Computed values

1. Ti2N2ClBr [R3m], nanosheet, 2-layer stack: PBE+D3(BJ) cleavage energy 0.35 J/m2